Computed values

compound; symmetry; case; functional; mean nearest-neighbour distance [Å]; vertical distance between the film's topmost and bottommost nuclei [Å]; smallest interatomic separation [Å]
BaHfTe3; Pnma; (100) surface, 12.0 Å film; GGA-PBEsol; 2.910; 10.94; 2.685